Simulation summary

Compound & Space group & Method & Bulk modulus [GPa] \\
\hline
Au$_2$PtZn$_4$ & R-3m, No. 166 & DFT (PBEsol) & 130 \\
MoIr$_7$ & Fm-3m, No. 225 & HSEsol & 413 \\
MgCdHg$_2$Se$_4$ & I-42m, No. 121 & PBE0 & 50 \\
Zr$_5$TaIr$_2$ & P-4m2, No. 115 & SevenNet-l3i5 (machine-learned potential) & 140 \\